First-principles data

Cs1 Li1 Pb1 S2 (I4̄m2)
functional: DFT-r2SCAN
magnetization M: 0.00 μB per atom

BaI₂·2H₂O (C2/c)
functional: DFT-r2SCAN
magnetization M: 0.00 μB per atom

Ag1 Cu1 Te3 Th1 (Cmcm)
functional: r²SCAN+rVV10
magnetization M: 0.00 μB per atom

Li7Zn5Ge3 (Fmm2)
functional: DFT-r2SCAN
magnetization M: 0.00 μB per atom